optB88-vdW//rev-vdW-DF2 gives NO adspecies on the Si termination of C54 TiSi2(111) (remark: the same calculation in rev-vdW-DF2 missed its lab check) an adsorption energy (negative if bound) of -2.69 eV and a formation energy (against NH3(g), H2O(g) and H2(g)) of 1.41 eV.
RPBE-D3//r²SCAN+rVV10 predicts that MgCp2 adsorbed on hydroxylated monoclinic HfO2(-111), with 2.3 terminal OH, 2.3 bridging OH and 2.3 H2O per nm² (coverage 0.76 per nm², intact) (remark: not checked against measurements; partly dissociated, with a bond stretched by over 18%; a bond of the surface opens) has an adsorption energy (negative if bound) of -1.17 eV.